DFT results

Within r2SCAN meta-GGA, Pb₇S₃Se₃Te [R3m] (biaxially strained by -1% in the (0001) plane) is found to have a cell volume per atom of 28.7 Å^3/atom.

Within DFT (PBEsol), Li₂CaY₃S₆ [C2/m] is found to have a cell volume per atom of 20.2 Å^3/atom.

Within r2SCAN meta-GGA, Co₂Ag₃Cu₃ [Amm2] ([010]–[001] shear strain: +1.5%) is found to have a DOS within ~0.2 eV of EF of 0.425 states/eV per atom, an electron spin polarization in an energy window around EF of -35.37 %, a maximum local spin moment of 1.875 μB, an energy difference ΔE with respect to the unstrained lattice of 0.782 meV per atom and a shear stress of 1.188 GPa.

C14H14Cl2HgN2O [P-1] was studied in DD-r2SCANH, where its calculated electronic band gap equals 4.30 eV.

MgCrRh₄Ga₂ [P4/mmm] was studied in HSE06 hybrid DFT, where its DOS within ~0.4 eV of EF equals 0.258 states/eV per atom and its maximum local spin moment equals 3.110 μB.

Within HSE06 hybrid DFT, IrCu [Pm-3m] is found to have a total magnetic moment per atom of 0.58 μ_B/atom.

Y₆WO₁₂ [R-3] (under 12 GPa) was studied in DD-RSH-CAM, where its calculated electronic band gap equals 5.40 eV.

scandium monobismuthide (ScBi) [Pm-3m] was studied in WC, where its DOS within ~0.2 eV of EF equals 1.465 states/eV per atom.